Computed values

OH-terminated amorphous HfO₂ (6.7 OH nm⁻²), reaction C4H7O2* + H2O → nPrCOOH + OH* at a full inhibitor layer of butanoic acid (bound by nPrCOOH + OH* → C4H7O2* + H2O; 5.0 per nm²), surface cell area 1.19 nm², p = 10 Pa | transition-state theory on optB88-vdW//r2SCAN+rVV10 (remark: r2SCAN+rVV10 missed its lab check on layers' densities and losses; an upper limit; one patch of a glass that a learned potential made; the adsorbed product is no minimum; the loss may only thin the layer; the products lie above the transition state; the saddle covers only an earlier part of the step; the saddle may be that of another motion; the top comes before the co-reactant splits; with estimated vibrations) | log10 of the net rate per site in s⁻¹, ignoring competing reactions (150 °C): -8.7 | log10 of the net rate per site in s⁻¹, ignoring competing reactions (250 °C): -5.7 | log10 of the net rate per site in s⁻¹, ignoring competing reactions (350 °C): -3.7 | log10 of the net rate per site in s⁻¹, ignoring competing reactions (450 °C): -2.3